monoclinic ZrO₂, substitutional Pb on the Zr site, charge -1, spin 1/2, about C1 symmetry, nucleus: O with 3 Zr at 2.13 to 2.21 Å and 1 Pb at 2.31 Å, 2.31 Å from the atom with the most spin | HSE06 (remark: this charge is never the stable one) | isotropic ¹⁷O hyperfine coupling a -72.1 MHz | axial ¹⁷O hyperfine coupling b (A∥ = a + 2b) -16.7 MHz | quadrupole coupling eQVzz/h of ¹⁷O -1.26 MHz | field-gradient asymmetry η 0.29 | net spin on the atom (in its Voronoi cell) 0.107 electrons | net s spin on the atom (in its PAW sphere) 0.009 electrons
β-Si₃N₄, substitutional Fe on the Si site, defect charge -1, spin magnetic moment 5 μB | PBEsol (partly with r2SCAN force constants) + T-matrix (remark: not checked against measurements; the defect's scattering is probably a little low; a charged defect's resonance can depend on the cell's size; leaves out scattering by the defect's spin or reorientation; this method makes the pure crystal's conductivity far too high) | lowest resonant phonon-scattering frequency (sharp or broad, from the scattering phase shifts) 5.0 THz
H interstitial near the amorphous Al₂O₃/amorphous Si₃N₄ interface, within amorphous Al₂O₃, 0.5 Å off interface 2, attached to 1 O in charge state q = +1, to 2 Al in charge state q = -1 | r2SCAN (remark: one site in one model; the H stays a proton, with its electrons on the stack's own atoms; its depth differs with its charge; the same calculation in HSE06 missed its lab check) | effective correlation energy U (charge 0) -3.72 eV
added Co atom in a-ZrO₂, total charge +3, EF halfway between the band edges, sample mean over cells with the metal at each cell's lowest-energy site | r2SCAN (remark: not checked against measurements; a learned potential made the glass) | solution energy (against bulk Co) 0.57 eV | solution energy (against a free Co atom) -4.06 eV
Si-on-N substitution near the Si₃N₄/polar GaN interfaces, 3.9 Å inside GaN from interface 1, Si₃N₄/GaN on the (0001) Ga face | HSE06 (remark: one site in one model; a metastable level; includes a wider rearrangement of the stack; this method missed its lab check) | transition level above valence band of GaN (+2/+1) 2.55 eV | transition level above valence band of GaN (+1/0) 2.55 eV
ordered inverse spinel Zn₂SnO₄ [P4₁22], substitutional Gd on the Sn site | r2SCAN with HSE06 band edges + a polaron self-interaction correction (remark: may be too deep; a charge may not be stable; the host's gap may be too narrow; the carriers probably lie mostly on the host's atoms; this method missed its lab check; 4f levels left out) | transition level above valence band (0/-1) 0.95 eV | transition level below conduction band (0/-1) 2.32 eV
Pt₂Al₃ [P-3m1], suspended (0001)-oriented film, 1.04 nm in thickness,, 10 atomic planes, Al termination top and bottom, bulk-truncated d12(Al–Pt) = 0.97 Å, 300 K, I ∥ [1-100] | RPBE on rescaled r2SCAN geometries (remark: not checked against measurements) | ballistic conductance per width 5.96 G₀/nm | ballistic conductance per cross-sectional area 0.439 ×10¹⁵ S/m² | ratio to the bulk's ballistic conductance per area 0.923 | ratio to the bulk's conductivity (at the same constant relaxation time) 0.931
Ga₂O₃ with an amorphous structure, O atom (bonded to 3 Ga; 2.90 Å from the defect) at interstitial H (charge -1; as H on metal; nearest metals Ga at 1.6 Å, Ga at 1.8 Å, Ga at 2.8 Å, Ga at 2.8 Å and Ga at 3.0 Å) | r2SCAN (remark: such values missed their lab check; a learned potential made the glass; usually not the lowest form at this charge; includes a lasting rearrangement of the glass) | quadrupole coupling C_Q of ¹⁷O 6.01 MHz | field-gradient asymmetry η 0.36
4H-SiC [P63mc], P on C's site next to interstitial H, on the hexagonal site of C, net spin 0 μB at charge +2 and 1 μB at charge +1, in a metastable form at charge +2 | DD-r2SCAN (remark: one charge is never the lowest (negative U); the pair isn't bound at some charges; one vibration describes it poorly; such values missed their lab check) | Huang Rhys factor (charge +2, from the geometry of charge +1) 11 | effective phonon energy (charge +2, along the +2/+1 configuration coordinate) 163 meV | effective phonon energy (charge +1, along the +2/+1 configuration coordinate) 75 meV
clean Mo(110), band of the symmetric Mo-N stretch of NH2 bonded to two Mo (2 modes per cell) at the reacting site after the step N2H4 → NH2* + NH2* (N2H4 dissociates at its N-N bond), cell area 1.1 nm² | r2SCAN+rVV10 (remark: such values missed their lab check in r2SCAN+rVV10; the product may have lower forms) | harmonic wavenumber (intensity-weighted mean) 512 cm-1 | harmonic wavenumber with D in place of H 481 cm-1
amorphous In-Ga oxide (In:Ga = 3:1), Ga atom (neighbours O at 1.82, 1.85 and 1.86 Å; H at 1.56 Å; nearest metal Ga at 3.02 Å; 1.56 Å from the defect) at an O vacancy holding one H (charge +1; as H on metal; the missing O was bonded to 2 In and 2 Ga; nearest metals Ga at 1.9 Å, In at 2.3 Å, Ga at 2.4 Å, In at 2.5 Å and Ga at 3.4 Å) | r2SCAN ΔSCF (remark: not checked against measurements; a learned potential made the glass; the structure isn't a minimum in HSE06; includes a lasting rearrangement of the glass; without the cell's charged background, about 0.2 eV higher per unit of positive charge) | core-level Ga 2p binding-energy shift (relative to its element's mean in the defect-free film) -0.11 eV
amorphous In-Ga-Zn oxide (In:Ga:Zn = 5:1:6), O atom (bonded to 2 In and 2 Zn; 3.25 Å from the defect) at an O vacancy (charge 0; the missing O was bonded to 1 In, 1 Ga and 2 Zn; nearest metals Ga at 1.4 Å, Zn at 1.6 Å, Zn at 1.7 Å, In at 2.7 Å and Zn at 3.3 Å) | HSE06 on r2SCAN geometries (remark: such values missed their lab check; a learned potential made the glass) | quadrupole coupling C_Q of ¹⁷O 3.74 MHz